We ran DFT-PBEsol on Y2AsBr3 (P4/mmm, tetragonal) and found that its lattice constant a is 5.671 Å and its lattice constant c is 5.519 Å.
When RuIr3O8 (C2/m) is calculated with DFT-r2SCAN, the lattice constant a is 9.000 Å, the lattice constant b is 6.324 Å, the lattice constant c is 4.501 Å and the β of the conventional cell is 90.05 °.
When As_S in a sheet of GeS (sublattice concentration 1/16) is calculated with DFT-PBEsol, the lattice constant a is 3.731 Å, the lattice constant b is 3.967 Å, the height between the outermost atoms is 2.768 Å, the mean distance from the doped site to its 3 nearest neighbours is 2.610 Å and the change in area per atom is -0.942 %.
When TaMoN2 (P-3m1, trigonal) is calculated with DFT-PBE, the lattice constant a is 2.894 Å, the lattice constant c is 5.786 Å, the density is 12.07 g/cm³, the mean distance to the nearest neighbour is 2.207 Å and the shortest distance between two atoms is 2.205 Å.
We ran DFT-PBEsol on S_P in zincblende AlP (sublattice concentration 1/16) and found that its lattice constant a is 5.460 Å, its mean distance from the doped site to its 4 nearest neighbours is 2.435 Å and its change in volume per atom is -0.583 %.
When Hf2SiAs3 (P-4m2, tetragonal) is calculated with DFT-r2SCAN, the lattice constant a is 3.643 Å and the lattice constant c is 8.165 Å.
We ran DFT-PBE on a (111) thin film of PtNi3 (with a thickness of about 8 Å) and found that its lattice constant a is 5.167 Å, its mean distance to the nearest neighbour is 2.543 Å and its height between the outermost atoms is 6.344 Å.
When Zn substituting for In in ScCu2InO4 (P-3m1) (under -1% of biaxial strain in the (0001) plane, 1 in 4) is calculated with DFT-PBEsol, the lattice constant a is 3.220 Å, the lattice constant c is 11.41 Å, the mean distance from the doped site to its 6 nearest neighbours is 2.120 Å and the change in volume per atom is -0.607 %.
We ran PBE+D3(BJ) on ordered BiSbSe0.5Te2.5 (Cm, monoclinic) and found that its lattice constant a is 7.434 Å, its lattice constant b is 4.292 Å and its lattice constant c is 19.95 Å.
We ran PBE+D3(BJ) on As_Se (site 5 of 7) in ordered SnS0.25Se1.75 (P3m1, trigonal) (sublattice concentration 1/21) and found that its lattice constant a is 3.848 Å, its lattice constant c is 23.07 Å, its mean distance from the doped site to its 3 nearest neighbours is 2.710 Å and its change in volume per atom is -1.993 %.
We ran DFT-PBE on cubic perovskite KTaO3 and found that its lattice constant a is 4.024 Å. As measured, KTaO3 (Pm-3m) has a = 3.989 Å (single crystal).
We ran DFT-PBEsol on ordered InAs0.6Sb0.4 (I-4m2, tetragonal) and found that its lattice constant a is 4.437 Å, its lattice constant c is 31.14 Å, its density is 5.646 g/cm³, its mean distance to the nearest neighbour is 2.699 Å and its shortest distance between two atoms is 2.659 Å.
When Hf2Ta3NbC6 (P2/m) is calculated with DFT-r2SCAN, the lattice constant a is 5.536 Å, the lattice constant b is 3.198 Å and the lattice constant c is 7.821 Å.
When ordered Sn0.25Si0.25Ge0.5 (P3m1, trigonal) is calculated with DFT (LDA), the lattice constant a is 4.082 Å and the lattice constant c is 6.738 Å.
We ran DFT-PBEsol on Pt_Pd in fcc Pd (sublattice concentration 1/27) and found that its lattice constant a is 3.879 Å, its mean distance from the doped site to its 12 nearest neighbours is 2.743 Å and its change in volume per atom is 0.090 %.
When N_O in inverse perovskite K3AuO (sublattice concentration 1/7) is calculated with DFT-PBEsol, the lattice constant a is 5.225 Å, the mean distance from the doped site to its 6 nearest neighbours is 2.698 Å and the change in volume per atom is 1.165 %.
When GaAlO3 (Cm, monoclinic) is calculated with DFT-PBE, the lattice constant a is 12.19 Å, the lattice constant b is 3.011 Å, the lattice constant c is 5.793 Å, the density is 4.658 g/cm³, the mean distance to the nearest neighbour is 1.843 Å and the β of the conventional cell is 103.9 °.
When ordered Sn0.125Si0.375Ge0.5 (P-43m, cubic) is calculated with DFT (LDA), the lattice constant a is 5.640 Å.
When P_S (next to 1 Ni) in Ni3Cd3S4 (Pm, monoclinic) (25% P doping) is calculated with DFT-PBEsol, the lattice constant a is 7.100 Å, the lattice constant b is 3.897 Å, the lattice constant c is 7.345 Å, the mean distance from the doped site to its nearest neighbour is 2.084 Å and the change in volume per atom is -0.643 %.
We ran DFT-PBE on Sc2PCl3 (P4/mmm, tetragonal) and found that its lattice constant a is 5.229 Å and its lattice constant c is 5.001 Å.
We ran PBE+D3(BJ) on Cl_Se (site 1 of 3) in SnPtSSe3 (P3m1, trigonal) (sublattice concentration 1/12) and found that its lattice constant a is 3.766 Å, its lattice constant c is 10.65 Å, its mean distance from the doped site to its 3 nearest neighbours is 2.556 Å and its change in volume per atom is -0.109 %.
When ordered Hf0.2Ti0.8Se2 (P-3m1, trigonal) is calculated with PBE+D3(BJ), the lattice constant a is 3.536 Å and the lattice constant c is 29.39 Å.
We ran DFT-PBE on LiPd2Cu (Fm-3m) and found that its lattice constant a is 6.010 Å.
We ran DFT-PBEsol on HfCo2 (Fd-3m, cubic) and found that its lattice constant a is 6.770 Å. As measured, HfCo2 (Fd-3m) has a = 6.918 Å (C15 Cu2Mg type).